Calculated properties

Q: What does DFT-PBE give for a (001) film of Au (about 12 Å thick)?
A: The density of states within about 0.2 eV of the Fermi energy is 0.291 states/eV per atom.

Q: What does rev-vdW-DF2 give for monoclinic Al2InGa9N12 in Cm, #8?
A: The CBM effective mass is 0.18 m_e.

Q: What does MACE-MPA-0 (machine-learned potential) give for monoclinic lanthanum scandium oxide in P2_1/m, #11?
A: The ΔH_f is -3.64 eV atom⁻¹.

Q: What does DFT-r2SCAN give for a tungsten atom occupying a niobium lattice site in WC-type niobium(III) nitride (substituted fraction x = 1/18)?
A: The density of states within about 0.4 eV of the Fermi energy is 0.081 states/eV per atom.

Q: What does DFT-PBE give for a (100) slab of tetragonal Sr2HfSnO6 in I4/m, #87 (d_slab = 5.8 Å)?
A: The E_vac − E_CBM is 2.51 eV.

Task: estimate the DFT-PBE result for monoclinic trisilver tetroxide in P2_1/c, #14 (remark: doubtful).
Answer: density of states within about 0.4 eV of the Fermi energy 0.408 states/eV per atom

Q: What does DFT-r2SCAN give for orthorhombic HfFeSi in Pnma, #62?
A: The density of states within about 0.4 eV of the Fermi energy is 0.406 states/eV per atom.

Q: What does DFT-PBEsol give for a neutral fluorine vacancy in tetragonal silver tetrafluoroaurate in I4/mcm, #140 (24 atoms/cell)?
A: The total spin moment per cell is 1 μB and the largest atomic spin magnetic moment is 0.427 μB.

Task: estimate the WC result for trigonal Ti2HfCN2 in P-3m1, #164 (remark: doubtful: it includes the strain energy of another functional's geometry).
Answer: ΔH_f -1.77 eV atom⁻¹

Q: What does DFT-PBE give for an atomically thin sheet of Ta2Mo2Se5S3?
A: The electron work function is 5.52 eV.

Task: estimate the DFT (LDA) result for Sc3AlInN5 in Imm2.
Answer: CBM effective mass 0.31 m_e

Q: What does DFT-PBE give for the (10-10) surface of InTe in P63/mmc (11.2 Å film)?
A: The surface energy is 0.23 J/m^2.